Simulation summary

Calculations on tetragonal Ge3Si2C (I-4m2, no. 119) (at 10 GPa) with r2SCAN yield a DOS near E_F (about ±0.2 eV) of 0.024 states/eV per atom.

Calculations on orthorhombic Sc2SSe2 (Immm, no. 71) (+1.5% biaxial strain in the (001) plane) with r2SCAN yield a total energy per atom referenced to zero strain of 4.824 meV atom⁻¹ and a half-trace of the in-plane stress tensor (compression negative) of 2.264 GPa.

With LDA, we obtain for VMoN (Imma) a DOS near E_F (about ±0.2 eV) of 0.495 states/eV per atom.

With r2SCAN, we obtain for hexagonal CaAuAs (P-6m2, no. 187) (+4.5% uniaxial strain along [1-100]) a lowest q = 0 optical phonon frequency ν_opt (minus sign if imaginary) of 37.47 cm-1.

With DD-RSH-CAM, we obtain for rhombohedral LuCoH6 (R-3m, no. 166) (+0.75% biaxial strain in the (0001) plane) a computed direct band gap of 3.555 eV.

Calculations on orthorhombic FeRhPt4 (Amm2, no. 38) with WC yield a computed energy band gap of 0.00 eV.

With r2SCAN+D3(BJ), we obtain for ScTi5W2Zn4 (I4/mmm) a DOS near E_F (about ±0.4 eV) of 0.788 states/eV per atom, a spin polarization near the Fermi level of -4.12 % and a largest on-site spin moment of 1.004 μB.

Calculations on trigonal BaMg2N2 (P-3m1, no. 164) with HSE06 yield a computed direct band gap of 2.304 eV.